Compound, Space group, System, Method, ΔV/V for the transformation to the NiAs structure type [%], Calculated Kohn–Sham gap of the NiAs-type polymorph relative to the original structure [eV]
MgTe, "F-43m, No. 216", type: NiAs, the relaxation of a second structure type (r2SCAN+rVV10), -22.2, -1.72